Simulation summary

Formula & Space group & Case & Theory & DOS near E$_{F}$ (about ±0.2 eV) [states/eV per atom] \\
\hline
B2 Li1 Zn1 & P$\bar{6}$m2 & at 6 GPa & revTPSS & 0.143 \\